Simulation summary

trigonal Ru2Ni2SiGe (#156), (11-20) surface, 4.1 Å film / GGA-PBE / theoretical energy band gap: 0.00 eV